DFT results

## hexagonal Y4InSnC2 (P-6m2, no. 187), neutral tin self-interstitial (Sn_i), 32-atom supercell, referenced to the pure elements
OFR2 results
remark: doubtful: it includes the strain energy of another functional's geometry
E_form: -1.15 eV

## orthorhombic Pb2CdSnS4 (Pmm2, no. 25), neutral tin antisite on the lead site (SnPb) (site 2 of 2), 32-atom supercell, referenced to the pure elements
r2SCAN+rVV10+SOC results
E_form: 0.32 eV

## monoclinic Ba5Sr5Mg2 (C2/m, no. 12), neutral barium monovacancy (VBa) (next to 4 Ba and 8 Sr), 36-atom supercell, referenced to the pure elements
DFT-HSE06 results
remark: doubtful: it includes the strain energy of another functional's geometry
E_form: 0.95 eV

## orthorhombic SnGe2Si2 (Imm2, no. 44), neutral tin monovacancy (VSn) (site 2 of 2), 30-atom supercell, referenced to the pure elements
DFT-HSE06 results
remark: doubtful: it includes the strain energy of another functional's geometry
E_form: 3.12 eV

## ScPdZn4 (F-43m), neutral Pd vacancy, 24-atom cell, from the pure elements
MACE-MPA-0 (machine-learned potential) results
E_form: 2.55 eV

## tetragonal Pd5HgSe (P4/mmm, no. 123), neutral palladium monovacancy (VPd) (12-fold site), 28-atom supercell, referenced to the pure elements
SevenNet-0 (machine-learned potential) results
E_form: 0.60 eV

## hexagonal Co6BSi2 (P-62m, no. 189), neutral silicon monovacancy (VSi), 27-atom supercell, referenced to the pure elements
MACE-MPA-0 (machine-learned potential) results
E_form: 2.65 eV

## rhombohedral LaY4Se5 (R-3m, no. 166), neutral interstitial nitrogen atom (N_i), 30-atom supercell, referenced to the pure elements
DFT-r2SCAN results
E_form: -1.46 eV

## triclinic Sr3Pd3Si (P-1, no. 2), neutral silicon monovacancy (VSi), 28-atom supercell, referenced to the pure elements
DFT-PBEsol results
E_form: 2.05 eV

## tetragonal NbWMo2Si8 (I4/mmm, no. 139), neutral molybdenum monovacancy (VMo), 24-atom supercell, referenced to the pure elements
MS2 results
remark: doubtful: it includes the strain energy of another functional's geometry
E_form: 4.40 eV

## monoclinic InGaAlSb3 (Pm, no. 6), neutral indium antisite on the gallium site (InGa) (site 1 of 2), 48-atom supercell, referenced to the pure elements
SevenNet-l3i5+D3(BJ) (machine-learned potential) results
E_form: 0.06 eV

## rhombohedral In4NAs2Sb (R3m, no. 160), neutral antimony antisite on the indium site (SbIn) (next to 1 As and 3 N), 32-atom supercell, referenced to the pure elements
r2SCAN+SOC results
remark: doubtful: it includes the strain energy of another functional's geometry
E_form: 1.14 eV